First-principles data

We ran r2SCAN+rVV10 on BaAg4Te3 in P4/mmm and found that its ΔEf is -0.56 eV/atom. We ran r2SCAN+U and HSE06 on CoRh2TiO6 in R3 and found that its optical dielectric constant is 7.02, its ionic permittivity is 8.48, its refractive index n is 2.65, its optical anisotropy Δn is 0.002, its normal-incidence reflectance below the band gap is 0.204 and its electronic polarizability volume is 16.6 Å³ per formula unit. When holes in Hf2ZrNi4Bi2Sb2 in I-42m is calculated with r2SCAN with spin–orbit coupling (remark: The undoped crystal's own electrons and holes change the coefficient by 10 μV/K or more up to 10¹⁸ per cm³ at 600 K and up to 10¹⁹ at 900 K, and the second set's often at heavier doping and lower temperature too. Those values, of which some even have their sign reversed, hang on the gap, and on giving electrons and holes the same relaxation time. HSE06 gives these bands a gap of 0.61 eV), the Seebeck coefficient at 600 K and a carrier concentration of 1e+18 cm⁻³ is 436 μV/K, the Seebeck coefficient at 600 K and a carrier concentration of 1e+19 cm⁻³ is 412 μV/K, the Seebeck coefficient at 600 K and a carrier concentration of 1e+20 cm⁻³ is 222 μV/K and the Seebeck coefficient at 600 K and a carrier concentration of 1e+21 cm⁻³ is 90 μV/K. We ran r2SCAN with spin–orbit coupling on hole carriers in Sr2ZnO3 in Pnma and found that its Seebeck coefficient at 900 K and a carrier concentration of 1e+18 cm⁻³ is 839 μV/K, its Seebeck coefficient at 900 K and a carrier concentration of 1e+19 cm⁻³ is 641 μV/K, its Seebeck coefficient at 900 K and a carrier concentration of 1e+20 cm⁻³ is 443 μV/K and its Seebeck coefficient at 900 K and a carrier concentration of 1e+21 cm⁻³ is 251 μV/K. When holes in MgS2O7 in P-1 is calculated with HSE06 with spin–orbit coupling (remark: The holes are so heavy that they may hop rather than move in bands, which the calculation assumes), the maximum PF/τ at room temperature is 4.2 ×10¹⁰ W/(m K² s), the maximum PF/τ at 600 K is 3.7 ×10¹⁰ W/(m K² s) and the maximum PF/τ at 900 K is 3.3 ×10¹⁰ W/(m K² s). When sodalite-type Ca4Al6O13 is calculated with r²SCAN, the largest thickness-shear coupling k² is 4.8 %, the highest e31,f under substrate clamping is 0.39 C/m² and the energy-harvesting figure of merit FOM_max is 2.7 GPa. We ran r²SCAN on Mg2Sn3O8 in C2/m and found that its upper limit of the phonon spectrum is 714 1/cm, its zone-center wavenumber νLO of the highest longitudinal mode is 711 1/cm, its average phonon frequency is 376 1/cm, its Debye characteristic temperature from the first moment of the phonon spectrum is 722 K, its largest phonon band gap is 0 1/cm and its vibrational zero-point energy is 69.9 meV atom⁻¹. We ran r2SCAN+rVV10 on Hg(NH2)Cl in Pmma and found that its vibrational free energy at 50 K is 158 meV atom⁻¹, its vibrational free energy at 100 K is 154 meV atom⁻¹, its vibrational free energy at 200 K is 139 meV atom⁻¹, its vibrational free energy at 298 K is 118 meV atom⁻¹, its vibrational free energy at 600 K is 26 meV atom⁻¹ and its vibrational free energy at 1000 K is -141 meV atom⁻¹. We ran r2SCAN+rVV10 on Ag3Bi3MnSe8 in R-3m (at 300 K) (remark: metallic, and in good metals electrons carry most of the heat; the lattice part leaves out scattering by electrons, so may be too high) and found that its lattice thermal conductivity κL is 0.87 W/mK, its lattice thermal conductivity without isotope scattering is 0.88 W/mK, its polycrystalline lattice thermal conductivity (100 nm grain size) is 0.80 W/mK, its lattice component of thermal diffusivity is 0.54 mm²/s, its constant-volume heat capacity is 1.63 MJ/(m³ K) and its anharmonic linewidth/frequency (heat-capacity-weighted, %) is 7.9. When the inner-shell 3d electrons of Ge atoms in C40 NbGe2 (reference: germanium, in space group 227) is calculated with r²SCAN, the binding energy below the Fermi energy is 28.95 eV, the core-level shift is -0.41 eV, the initial-state shift is -0.06 eV and the core-level shift due to final-state effects is -0.34 eV. When CaMgAg in Pnma is calculated with r²SCAN, the vibrational free energy at 50 K is 24 meV atom⁻¹, the vibrational free energy at 100 K is 19 meV atom⁻¹, the vibrational free energy at 200 K is -4 meV atom⁻¹, the vibrational free energy at 298 K is -39 meV atom⁻¹, the vibrational free energy at 600 K is -188 meV atom⁻¹ and the vibrational free energy at 1000 K is -447 meV atom⁻¹. We ran r²SCAN on perovskite GdScO3 and found that its directionally averaged linear thermal expansion coefficient αL at 100 K is 3.1 10⁻⁶/K, its directionally averaged linear thermal expansion coefficient αL at 200 K is 6.1 10⁻⁶/K, its directionally averaged linear thermal expansion coefficient αL at room temperature is 7.6 10⁻⁶/K, its directionally averaged linear thermal expansion coefficient αL at 400 K is 8.3 10⁻⁶/K, its directionally averaged linear thermal expansion coefficient αL at 500 K is 8.7 10⁻⁶/K and its directionally averaged linear thermal expansion coefficient αL at 700 K is 9.0 10⁻⁶/K. Experiment gives GdScO3 (Pnma) a linear thermal expansion coefficient of 10.9 10⁻⁶/K (orthorhombic perovskite, single crystal). When La6TeO12 in R-3 is calculated with r²SCAN, the rms atomic displacement of lanthanum per Cartesian direction at 0 K is 0.032 Å, the rms atomic displacement of tellurium per Cartesian direction at 0 K is 0.029 Å and the rms atomic displacement of oxygen per Cartesian direction at 0 K is 0.059 Å. When AgCoO2 in P63/mmc is calculated with r2SCAN+U, the rms atomic displacement of silver per Cartesian direction at 0 K is 0.036 Å, the rms atomic displacement of cobalt per Cartesian direction at 0 K is 0.032 Å and the rms atomic displacement of oxygen per Cartesian direction at 0 K is 0.048 Å. When La3OsO7 in Cmcm is calculated with r²SCAN, the vibrational free energy at 50 K is 55 meV atom⁻¹, the vibrational free energy at 100 K is 52 meV atom⁻¹, the vibrational free energy at 200 K is 40 meV atom⁻¹, the vibrational free energy at 298 K is 20 meV atom⁻¹, the vibrational free energy at 600 K is -82 meV atom⁻¹ and the vibrational free energy at 1000 K is -273 meV atom⁻¹. When MoSI in F-43m (at 300 K) is calculated with r²SCAN, the lattice thermal conductivity κL is 4.3 W/mK, the lattice thermal conductivity without isotope scattering is 4.3 W/mK, the polycrystalline lattice thermal conductivity (100 nm grain size) is 2.8 W/mK, the lattice component of thermal diffusivity is 2.8 mm²/s, the constant-volume heat capacity is 1.55 MJ/(m³ K) and the anharmonic linewidth/frequency (heat-capacity-weighted, %) is 0.74.